We ran LDA+SOC on Zr3Ir6FeCo2 in C2/m (remark: not the ground state; doubtful: it includes the strain energy of another functional's geometry) and found that its alloy formation enthalpy from the P4/mmm parent compounds ZrIr2Co and ZrIr2Fe is 0.350 meV per atom. We ran optB88-vdW on Zr3Ir6Fe2Co in #12 (remark: doubtful: it includes the strain energy of another functional's geometry) and found that its alloy formation enthalpy from the P4/mmm parent compounds ZrIr2Co and ZrIr2Fe is -2.049 meV per atom.